Computed values

amorphous InGaZnO4 of low density (5.53 g/cm³), O atom (bonded to 1 In, 1 Ga and 2 Zn at 1.90 to 2.22 Å), defect-free, quenched sample 4
functional: r2SCAN with semicore states
remark: such values missed their lab check; a learned potential made the glass
¹⁷O NMR quadrupolar coupling parameter C_Q: 3.06 MHz